Calculated properties

the reaction Co(cyclo[C(CHCH3)CHCHCHCH])* → Co* + cyclo[C(CHCH3)CHCHCHCH]* on Co/Si-terminated CoSi2(110)
functional: rev-vdW-DF2
d(Co–C) at the transition state for the bond being cleaved: 2.73 Å
ν$_{imag}$ of the transition state (magnitude, slab frozen): 93 cm-1
net QTAIM charge on the adsorbate in the transition state: -0.45 e
zero-point energy correction to the forward activation energy: -0.05 eV